Computed values

MgYSc4Se8 (R3m, no. 160), Mg_Se^0 defect (next to 1 Mg and 3 Sc), 28-atom cell
functional: PBEsol
density of states N(E) averaged over approximately EF ± 0.4 eV: 0.587 states/eV per atom